Calculated properties

Task: estimate the r2SCAN meta-GGA result for ordered Mg0.75Zn0.25Pt3 (P4/mmm) (remark: metallic, and in good metals electrons carry most of the heat).
Answer: ratio of bulk modulus to shear modulus 2.56, compressional wave velocity 4.34 km/s, shear sound velocity 2.20 km/s, mean sound speed 2.47 km/s, θD 297 K and κL,min 0.80 W/(m·K)